Within PBEsol, GaPtV (F-43m) is found to have an E_form of -0.44 eV atom⁻¹.
Within r2SCAN, RhLiNa2Cl6 (R3) is found to have an E_form of -1.59 eV atom⁻¹.
Within HSE06, Al5W (R-3c) (remark: doubtful: it includes the strain energy of another functional's geometry) is found to have an E_form of -0.17 eV atom⁻¹.
K2BaMo2O8 (R-3m) was studied in BEEF-vdW (remark: doubtful: it includes the strain energy of another functional's geometry), where its E_form equals -2.43 eV atom⁻¹.
Within mBEEF, PZO (R-3) (remark: doubtful: it relaxed to a cell whose proportions differ from the given one's by over 8%) is found to have an E_form of -2.71 eV atom⁻¹.
Hg2Mn5S6Se (Imm2) was studied in HSE06 (remark: not the ground state), where its E_form equals -0.88 eV atom⁻¹.
As measured, Hf2Si (I4/mcm) has a formation enthalpy of -190 kJ/mol (298 K). Within HSE06, dihafnium silicide (I4/mcm) is found to have an E_form of -0.81 eV atom⁻¹.
HfBa2O4 (Pbam) was studied in HSE06, where its E_form equals -3.09 eV atom⁻¹.
HfCu2BaS4 (I222) was studied in r2SCAN, where its E_form equals -1.36 eV atom⁻¹.
TaRuFeZn (F-43m) was studied in PBEsol, where its E_form equals -0.19 eV atom⁻¹.
Within HSE06, ordered SnS0.5Se0.5 (I41/amd) is found to have an E_form of -0.36 eV atom⁻¹.
Within PBEsol+D3, AlPSSe3 (P1) is found to have an E_form of -0.44 eV atom⁻¹.